Simulation summary

r2SCAN+rVV10 gives Ga4SnTe7 (Pc) a theoretical band gap of 1.30 eV.
DFT-r2SCAN gives NiAsS (P2_1/c) a theoretical band gap of 0.00 eV.
DFT-HSE06 gives CoSnAs (Pmn21) a theoretical band gap of 0.00 eV.
DFT-HSE06 gives Na2AgPbCl8 (P-1) a theoretical band gap of 1.65 eV.
DFT-HSE06 gives BeIBr (Ima2) a theoretical band gap of 5.51 eV.
DFT-HSE06 gives Ca3ZnGe5O14 (P321) a theoretical band gap of 4.54 eV.
DFT-HSE06 predicts that Ir2Ni6Ge (P-1) has a theoretical band gap of 0.00 eV.
r2SCAN+rVV10 gives Cu2NaTeCl8 (P-1) a theoretical band gap of 0.22 eV.
DFT-HSE06 predicts that C15H11BrO2S (P-1) has a theoretical band gap of 3.55 eV.
DFT-HSE06 gives MgHg2S3 (Imm2) a theoretical band gap of 1.54 eV.
DFT-HSE06 gives NiAs-type RhBi (P63/mmc) a theoretical band gap of 0.00 eV. Experiment gives RhBi (P63/mmc) a band gap of 0 eV (B8_1, a metal, no gap).
r2SCAN+rVV10 gives Dy2Te5O13 (P-1) (remark: 4f levels left out) a theoretical band gap of 3.37 eV.